First-principles data

Task: estimate the r2SCAN result for Ru₂Pt (P3̄m1, trigonal).
Answer: interband imaginary permittivity ε″ at 3 eV 21 and interband imaginary permittivity ε″ at 5 eV 5.8

Task: estimate the r2SCAN result for YNi4Rh (Cmmm).
Answer: magnetic polarization J 0.30 T and spin polarisation at the Fermi level -36 %

Task: estimate the r²SCAN+rVV10 result for PdIr₃Se₈ (C2/m, monoclinic).
Answer: free-carrier plasma frequency 3.48 eV, √⟨v_F²⟩ 4.63 ×10⁵ m/s, ρλ 20.2 ×10⁻¹⁶ Ω m², lowest plasma frequency ωp 2.85 eV, maximum plasma frequency 3.84 eV and product of resistivity and electron mean free path along the most favourable axis 17.8 ×10⁻¹⁶ Ω m²

Experimentally, BeSO4·4H2O (I-4c2) has a refractive index of 1.4779 (single crystal, at 486 nm, in the basal plane) and a refractive index of 1.4292 (at 752.5 nm, along c, 298 K).
Task: estimate the r²SCAN+rVV10 shifted to the HSE06 gap result for BeSO4·4H2O (I-4c2).
Answer: refractive index for 589 nm light polarised normal to the c axis 1.49 and nc(589 nm) 1.45